First-principles data

## WC (P-6m2, no. 187), WC-type, [0001] tension under a constant hydrostatic pressure of 8 GPa, other stress components relaxed, stress and strain relative to the hydrostatic state
RPBE results
remark: past the first instability in r2SCAN
true tensile stress (at 30% tensile strain): 108.1 GPa
true tensile stress (at 32.5% tensile strain): 106.7 GPa
true tensile stress (at 35% tensile strain): 104.2 GPa

## BaF₂ (Fm-3m, no. 225), C1 (fluorite) structure, fully relaxed tensile deformation in the [110] direction
GGA-PBEsol results
true tensile stress (at 1% tensile strain): 0.69 GPa
true tensile stress (at 2.5% tensile strain): 1.67 GPa
true tensile stress (at 5% tensile strain): 3.24 GPa
true tensile stress (at 7.5% tensile strain): 4.64 GPa
true tensile stress (at 10% tensile strain): 5.84 GPa
true tensile stress (at 12.5% tensile strain): 6.85 GPa

## ZrC (Fm-3m, no. 225), under uniaxial tension along [110], all other stress components relaxed
RPBE results
true tensile stress (at 1% tensile strain): 3.63 GPa
true tensile stress (at 2.5% tensile strain): 8.84 GPa
true tensile stress (at 5% tensile strain): 16.8 GPa
true tensile stress (at 7.5% tensile strain): 23.7 GPa
true tensile stress (at 10% tensile strain): 29.6 GPa
true tensile stress (at 12.5% tensile strain): 34.6 GPa

## NiAl (Pm-3m), under a constant hydrostatic tension of 2 GPa, in tension along [100], other stresses relaxed, stress and strain counted from the hydrostatic state
r²SCAN results
true tensile stress (at 15% tensile strain): 8.94 GPa
true tensile stress (at 17.5% tensile strain): 10.2 GPa
true tensile stress (at 20% tensile strain): 11.3 GPa
true tensile stress (at 22.5% tensile strain): 12.4 GPa
true tensile stress (at 25% tensile strain): 14.2 GPa
true tensile stress (at 27.5% tensile strain): 16.5 GPa

## BeTe (F-43m), in tension along [100], other stresses relaxed
r²SCAN results
true tensile stress (at 1% tensile strain): 0.81 GPa
true tensile stress (at 2.5% tensile strain): 2.04 GPa
true tensile stress (at 5% tensile strain): 4.15 GPa
true tensile stress (at 7.5% tensile strain): 6.27 GPa
true tensile stress (at 10% tensile strain): 8.38 GPa
true tensile stress (at 12.5% tensile strain): 10.4 GPa

## CoAl (Pm-3m), under a constant hydrostatic pressure of 4 GPa, in tension along [111], other stresses relaxed, stress and strain counted from the hydrostatic state
RPBE results
true tensile stress (at 30% tensile strain): 28.2 GPa
true tensile stress (at 32.5% tensile strain): 27.6 GPa

## Ru (P63/mmc), ordered alloy with Li on 1 of 16 Ru sites, neutral Ru15Li cell of symmetry P-6m2, in tension along [0001], other stresses relaxed
r²SCAN results
remark: run without spin, though a magnetic state lies lower at the highest stress
true tensile stress (at 1% tensile strain): 4.75 GPa
true tensile stress (at 2.5% tensile strain): 11.3 GPa
true tensile stress (at 5% tensile strain): 20.5 GPa
true tensile stress (at 7.5% tensile strain): 26.7 GPa
true tensile stress (at 10% tensile strain): 29.3 GPa
true tensile stress (at 12.5% tensile strain): 30.7 GPa

## HfSi₂ (Cmcm, no. 63), C49 structure, axes c < a < b, in tension along [010], other stresses relaxed
r²SCAN results
true tensile stress (at 15% tensile strain): 17.1 GPa
true tensile stress (at 17.5% tensile strain): 18.3 GPa
true tensile stress (at 20% tensile strain): 18.7 GPa
true tensile stress (at 22.5% tensile strain): 18.6 GPa
true tensile stress (at 25% tensile strain): 18.5 GPa
true tensile stress (at 27.5% tensile strain): 18.7 GPa

## Ge (Fd-3m, no. 227), ordered alloy with Sn substituting for 1 of 16 Ge atoms, electrically neutral R3m cell of Ge₁₅Sn, tensile test along [111], fully relaxed apart from the imposed strain
RPBE results
true tensile stress (at 1% tensile strain): 1.02 GPa
true tensile stress (at 2.5% tensile strain): 2.53 GPa
true tensile stress (at 5% tensile strain): 4.82 GPa
true tensile stress (at 7.5% tensile strain): 7.01 GPa
true tensile stress (at 10% tensile strain): 8.46 GPa
true tensile stress (at 12.5% tensile strain): 9.55 GPa

## PtAl2 (Fm-3m), fluorite-type structure, under a constant hydrostatic pressure of 8 GPa, in tension along [100], other stresses relaxed, stress and strain counted from the hydrostatic state
r²SCAN results
remark: past the first instability in r2SCAN
true tensile stress (at 55% tensile strain): 46.9 GPa
true tensile stress (at 57.5% tensile strain): 47.0 GPa
true tensile stress (at 60% tensile strain): 46.7 GPa
true tensile stress (at 62.5% tensile strain): 46.1 GPa
true tensile stress (at 65% tensile strain): 45.0 GPa

## VSi2 (P6222), C40 structure, in tension along [0001], other stresses relaxed
RPBE results
true tensile stress (at 15% tensile strain): 31.8 GPa
true tensile stress (at 17.5% tensile strain): 33.1 GPa
true tensile stress (at 20% tensile strain): 33.5 GPa
true tensile stress (at 22.5% tensile strain): 33.3 GPa
true tensile stress (at 25% tensile strain): 32.5 GPa

## W (Im-3m, no. 229), ordered alloy with Pd substituting for 1 of 16 W atoms, neutral W₁₅Pd supercell, space group Pm-3m, uniaxial tension along [100], transverse stresses relaxed
RPBE results
true tensile stress (at 15% tensile strain): 20.4 GPa
true tensile stress (at 16.2% tensile strain): 20.2 GPa
true tensile stress (at 17.5% tensile strain): 19.0 GPa